Calculated properties

r²SCAN+rVV10 run on non-crystalline Al₂O₃ with 7.2 surface OH groups per square nanometer, reaction C3H9OSi* + H2 → C3H10OSi + H* at a full inhibitor layer of hexamethyldisilazane (bound by SiMe3(NHSiMe3) + H* → SiC3H9* + SiC3H11N; 2.7 per nm²), simulation cell cross-section 1.11 nm² (remark: one patch of a glass that a learned potential made; the slab has a lower form) finished: q_Bader of the reacting Al atom at the transition state = 2.59 e, q_Bader of the reacting O atom at the transition state = -1.54 e